Simulation summary

Crystal	Space group	System	Theory	Remark	Result
orthorhombic Pca2₁ ZrO2	-	(101) film, +1% biaxial strain, lowest-barrier unconstrained switching path found, 32 f.u.	r²SCAN	not checked against measurements; its saddle is one of uniform reversal	polarisation switching barrier 35.5 meV per formula unit
*CH2CH(O)CCH + *O → *CHCCH(CH)O + *OH on Ir(100)	-	-	optB88-vdW//rev-vdW-DF2	not checked against measurements	ΔE_rxn (species adsorbed separately) -0.15 eV
HfO2:Lu (Pca2₁, 6.25% cation-site substitution, 1.56% of O sites vacant for charge balance)	-	(111) film, +2% biaxial strain, Hf30Lu2O63 SQS cell, homogeneous polarization switching via the tetragonal phase	r2SCAN+rVV10	-	V‡ per cation site 33.82 Å³; calculated Eg (at the transition state) 4.20 eV
TiSi2 (titanium disilicide)	Cmcm	one Br atom captured by the Si monovacancy, most stable Si vacancy site, Br with 4 Ti and 8 Si neighbors	r²SCAN	-	lowest of the three local vibrational mode energies of Br (host atoms fixed) 18 meV; ħω_2 of Br in the frozen host (ω1 ≤ ω2 ≤ ω3) 21 meV; highest Br vibrational frequency ħω in the rigid-lattice approximation 21 meV
4H-silicon carbide	-	(N_{C} + Si_{C}) complex, 4H polytype, charge 0, spin 1/2, on the hexagonal site of C and the quasi-cubic site of C, about Cs symmetry, nucleus: Si with 4 Si at 2.15 to 2.19 Å, part of the defect, 2.17 Å from the atom with the most spin	HSE06	this charge is never the stable one; rough, as it's sensitive to the k-mesh; the isotropic part lacks core polarization	²⁹Si Fermi contact term -27.3 MHz; anisotropic part b of the silicon-29 hyperfine interaction (where A∥ = a + 2b) -1.37 MHz
otherwise Cl-covered Ge(001)-2×1	-	reaction C2H2(g) → C2H2* (addition to dangling bonds; one C atom bonds to each site) at the two atoms of one dimer (bare Ge and bare Ge), 2.56 nm² cell	HSE06-D3(BJ)//r2SCAN+rVV10	r2SCAN+rVV10 missed its lab check on barriers	activation energy with respect to the adsorbed reactant 0.34 eV; transition-state energy relative to the separated reactants -0.58 eV; energy barrier of the reverse step 1.71 eV
breakup of surface-bound H2 into 2 adsorbed H on Ni2Al3(10-11) terminated by Al	-	-	harmonic transition-state theory on RPBE//rev-vdW-DF2	-	log10 of the forward rate coefficient in s⁻¹ at 200 °C 7.3; log10 of the forward rate coefficient in s⁻¹ at 300 °C 7.7; log10 of the forward rate coefficient in s⁻¹ at 400 °C 8.0; log10 kb (s⁻¹ per site, unit coverages) at 300 °C 4.2; base-10 logarithm of the reactive sticking coefficient at 300 °C -4.2
water-solvated [Hg(C2H3O2)(OH)(H2O)2] complex	-	distorted seesaw, singlet, ligand bound by 1 carboxyl O; ligand, in any protonation state: acetate	B3LYP-D4/C-PCM with no outer waters	-	harmonic frequency of the highest-energy normal mode 3845 cm-1
rock salt Al0.67Sc0.33N with Ca on 4.17% of the cation sites and Hf on 4.17% of the cation sites	-	stress-free, one quasi-random Al28Sc16Hf2Ca2N48 cell	HSE06 on r2SCAN+rVV10 geometries	the same calculation in r2SCAN+rVV10 missed its lab check	energy referenced to the wurtzite polymorph 99.9 meV per formula unit
beta-gallium(III) oxide	-	Br_{O}, defect of charge +1 on the 3-coordinated O site shared by two Ga octahedra, phonon scattering by electrons and holes omitted, orientational average	PBEsol (partly with r2SCAN force constants) + T-matrix and Boltzmann transport	the same calculation in r2SCAN missed its lab check on dopants that give free carriers; the defect's scattering is probably a little low	defect concentration nd that lowers κL by 10% at 300 K 4.3e+19 per cm³; defect concentration nd that lowers κL by 50% at 300 K 7.8e+20 per cm³
Ti2AlC	P63/mmc	one He atom captured by the Al monovacancy, He coordinated by 3 Ti	r²SCAN	rough, from a coarse k-mesh	defect relaxation volume -0.1 Å³
α-aluminum oxide	R-3c	Cd_{Al}, charge 0, spin 1/2, about C1 symmetry, nucleus: Al with 6 O at 1.84 to 1.97 Å, 1.89 Å from the atom with the most spin	HSE06	the isotropic part lacks core polarization	smallest-magnitude principal component of A(²⁷Al) -8.55 MHz; aluminum-27 A-tensor principal value ranked second by magnitude -9.25 MHz; largest-magnitude principal value of the ²⁷Al hyperfine tensor -9.95 MHz